orthorhombic CsKAu [Cmcm] by r²SCAN, for the best-conducting or the mean polarisation (remark: above a zero of ε1 at 1.09 eV that is too damped to count) → lowest plasmon excitation energy (polarization-averaged or polarized along the best-conducting direction) 4.72 eV
CsScI4 [I-4, No. 82], start: r²SCAN by GW (G0W0@r²SCAN) → calculated electronic band gap 5.2 eV